compound  symmetry  functional  net magnetization [μ_B/atom]
wurtzite MgSe  P63mc  r2SCAN+rVV10  0.00